- tetragonal LiBaMgGaSiN₄ (I4̄): r2SCAN+rVV10 compression modulus 127 GPa
- trigonal NiMo₂O₇ (nickel molybdenum oxide) (P3̄): r2SCAN+U+rVV10 mass density 4.83 g cm⁻³, formation energy with respect to competing phases 74 meV/atom
- cubic Ge₂ClF₃ (P2₁3): r2SCAN+rVV10 enthalpy of formation -1.87 eV atom⁻¹
- Mg16Sn8Ge8AsN31 (P1): HSEsol bandgap calculated with spin–orbit coupling (SOC) 2.44 eV, mass density 4.92 g cm⁻³
- tetragonal Zr₇Ni₈Sn₄Sb₄ (zirconium nickel tin antimonide) (I4̄m2): HSE06 hybrid DFT bandgap calculated with spin–orbit coupling (SOC) 0.70 eV
- orthorhombic Tb₃Ir₂Ge₃ (terbium iridium germanide) (Cmcm), (001) surface plane: the study of adsorption in the RPA (on RPBE's orbitals and structures) RPA energy of atop CO relative to its most stable non-atop site 0.22 eV
- triclinic Sr₁₆Ca₇TiGeW₇O₄₈ (P1): r2SCANh volume 13.7 Å³ per atom
- monoclinic Li₅GaGe₂O₈ (P2₁): r2SCAN meta-GGA shear modulus μ 43 GPa, Young's modulus of elasticity 110 GPa
- trigonal Li₅InTe₃ (lithium indium telluride) (P3̄m1), V_Te⁰: r2SCAN+rVV10 vacancy-induced Δμ_tot 0.00 μ_B
- Ti8CN2 (C2/m): HSE06 hybrid DFT computed bandgap energy 0.00 eV
- monoclinic CsGa₄O(OH)₃F₈ (Cm): r2SCAN meta-GGA mass density 3.95 g cm⁻³, formation energy with respect to competing phases 43 meV/atom, cohesive energy (E_coh) 4.20 eV atom⁻¹
- chalcopyrite CdSnP₂: the study of doping limits (r2SCAN, against HSE06's band edges) p-type doping limit above the VBM 0.15 eV, n-type doping limit below the conduction band minimum -0.38 eV
- orthorhombic Pt₃B (platinum boride) (P222₁), (010) surface plane: r2SCAN meta-GGA WF 5.44 eV
- rhombohedral GaAlSb₂ (gallium aluminum antimonide) (R3m): DD-r2SCANH with spin-orbit coupling smallest vertical gap relative to the band gap Eg, both from DD-r2SCANH 0.00 eV
- tetragonal Sr₂Nb₃Ru₈Sn₅ intermetallic (I4/mmm): r2SCAN+rVV10 mass density 8.97 g cm⁻³, formation energy with respect to competing phases -12 meV/atom, cohesive energy (E_coh) 5.71 eV atom⁻¹, D(EF) 0.29 per eV per atom
- Ba2ZrSe2S2 (Pnma): r2SCAN meta-GGA enthalpy of formation -2.06 eV atom⁻¹
- rhombohedral Ti₂TcFe intermetallic (R3̄m), (112̄0) surface plane: r2SCAN meta-GGA γ_surf 2.53 J/m^2
- tetragonal LiTh₂I₃ (lithium thorium iodide) (I4/mmm): HSE06 hybrid DFT computed bandgap energy 0.00 eV
- orthorhombic HfNi intermetallic (Pnma): r2SCAN, from the Fermi surface mean intraband plasma frequency 3.32 eV
- tetragonal CdF₂·2H₂O (I4̄m2), scheme: MBD-FI, parts: layers: HSE06+MBD-FI (on r2SCAN+D4's structures) HSE06+MBD-FI exfoliation energy 94.0 meV Å⁻²
- Y3IrC (Pnma): r2SCAN meta-GGA volume 21.5 Å³ per atom
- La₃Al₅O₁₂ garnet: r2SCAN+U, at the ground state's structure predicted Ce³⁺ 5d level position below the host CBM 0.23 eV
- Mn3NiGe3 (Pnma), (101) surface: r2SCAN meta-GGA γ_surf 1.33 J/m^2
- trigonal Ca₂Sb₂O₇ (P3₁21): HSE06 hybrid DFT computed Eg^dir 3.64 eV, mass density 5.20 g cm⁻³, formation energy with respect to competing phases 6 meV/atom